Calculated properties

When ordered GaSe₀.₂₅S₀.₇₅ (space group Pm, monoclinic) is calculated with PBEsol, the crystallographic density D_x is 4.133 g/cm^3, the mean nearest-neighbor separation is 2.337 Å, the lattice parameter b is 3.675 Å, the lattice parameter c is 9.333 Å, the angle between the a and c axes of the conventional cell is 90.76 deg and the average nearest-neighbor distance at the 4-coordinate Ga site is 2.381 Å. When TaNbSi2 (space group Immm) is calculated with PBEsol, the crystallographic density D_x is 8.897 g/cm^3, the mean nearest-neighbor separation is 2.581 Å, the a-axis length is 3.537 Å, the lattice parameter b is 4.632 Å, the lattice parameter c is 7.521 Å and the average nearest-neighbor distance at the 12-coordinate Ta site is 2.826 Å. When Mg₃InAlO₆ (space group R3m, rhombohedral) is calculated with PBEsol, the crystallographic density D_x is 3.943 g/cm^3, the mean nearest-neighbor separation is 1.979 Å, the a-axis length is 3.319 Å, the lattice parameter c is 41.15 Å and the average nearest-neighbor distance at the 4-coordinate Mg site is 1.990 Å. We ran PBE on Re2Co4TlGa (space group R-3m) (remark: not the ground state) and found that its crystallographic density D_x is 13.33 g/cm^3, its mean nearest-neighbor separation is 2.463 Å, its a-axis length is 4.146 Å, its lattice parameter c is 22.15 Å and its average nearest-neighbor distance at the 14-coordinate Re site is 2.794 Å. When FeAsO3 (space group R3m) is calculated with PBEsol (remark: not the ground state), the crystallographic density D_x is 4.535 g/cm^3, the mean nearest-neighbor separation is 1.845 Å, the a-axis length is 5.549 Å, the lattice parameter c is 7.364 Å and the average nearest-neighbor distance at the 6-coordinate Fe site is 2.067 Å. We ran PBE+D3(BJ) on ordered SnSSe₀.₅Te₀.₅ (space group P3m1, trigonal) (P3m1 order with 10% unlike pairs) and found that its crystallographic density D_x is 5.611 g/cm^3, its mean nearest-neighbor separation is 2.699 Å, its a-axis length is 3.799 Å and its lattice parameter c is 24.06 Å. When CaHfNi10 (space group P6/mmm) is calculated with PBEsol, the crystallographic density D_x is 8.851 g/cm^3, the mean nearest-neighbor separation is 2.430 Å, the a-axis length is 4.725 Å, the lattice parameter c is 7.815 Å and the mean first-shell distance at the Ni site is 2.464 Å. When AuCuBr2 (space group P3m1) is calculated with PBE, the crystallographic density D_x is 6.512 g/cm^3, the mean nearest-neighbor separation is 2.483 Å, the a-axis length is 4.114 Å, the lattice parameter c is 7.312 Å and the mean first-shell distance at the Br site is 2.516 Å. When P₃Sb (space group Pm, monoclinic) is calculated with PBEsol, the crystallographic density D_x is 4.408 g/cm^3, the mean nearest-neighbor separation is 2.353 Å, the lattice parameter b is 3.635 Å, the lattice parameter c is 5.524 Å and the average nearest-neighbor distance at the 6-coordinate P site is 2.772 Å. We ran PBEsol on ordered Si₀.₅Sn₀.₅ (space group Pm, monoclinic) and found that its crystallographic density D_x is 4.558 g/cm^3, its mean nearest-neighbor separation is 2.502 Å, its a-axis length is 7.335 Å, its lattice parameter b is 4.210 Å, its lattice parameter c is 7.364 Å and its angle between the a and c axes of the conventional cell is 109.8 deg. When Ba₂PbSnO₆ (space group P4/mmm, tetragonal) is calculated with r2SCAN, the crystallographic density D_x is 7.710 g/cm^3, the mean nearest-neighbor separation is 2.255 Å, the a-axis length is 4.215 Å, the lattice parameter c is 8.445 Å and the average nearest-neighbor distance at the 6-coordinate Pb site is 2.133 Å. When BiInH₆ (space group Fm-3m, cubic) is calculated with PBEsol, the crystallographic density D_x is 4.288 g/cm^3, the mean nearest-neighbor separation is 1.946 Å, the a-axis length is 7.994 Å and the average nearest-neighbor distance at the 6-coordinate In site is 1.928 Å.